Simulation summary

Q: What does GGA-PBEsol give for Ge5C3 (Cm) (under biaxial strain of +2% in the (001) plane, other dimensions fixed)?
A: The density of states within about 0.2 eV of the Fermi level is 0.124 states/eV per atom.

Task: estimate the HISS result for SrZn2GaGe (Imm2).
Answer: density of states within about 0.2 eV of the Fermi level 0.161 states/eV per atom

Task: estimate the HSE06 result for Ba2SrCa (P4mm).
Answer: density of states within about 0.2 eV of the Fermi level 0.836 states/eV per atom and mean Fermi velocity 2.272 10⁵ m/s

Q: What does r²SCAN give for ScZr2Al (I4/mmm)?
A: The density of states within about 0.2 eV of the Fermi level is 1.083 states/eV per atom, the mean Fermi velocity is 3.331 10⁵ m/s, the Drude plasma energy (mean over directions) is 4.330 eV, the Drude plasma energy (in the basal plane) is 4.775 eV, the Drude plasma energy (along c) is 3.263 eV and the resistivity times mean free path, ρλ (mean over directions) is 9.981 10⁻¹⁶ Ω m².